DFT results

When trigonal Mg2Al2Se5 [#164] (under +1.5% shear between [1-100] and [0001]) is calculated with HSE06+D3, the calculated Eg^dir is 2.202 eV, the reciprocal of the direction-averaged inverse hole effective mass is 0.663 m_0, the strain energy Es is 0.117 meV per atom and the τ_shear is 0.116 GPa.